DFT results

With DFT-PBEsol, we obtain for vacancy-ordered double perovskite Cs$_{2}$SnCl$_{6}$ (+0.75% biaxial strain in the (001) plane) an E(ε) − E(0) of 0.162 meV atom⁻¹ and an average in-plane normal stress (+ tensile, − compressive) of 0.119 GPa.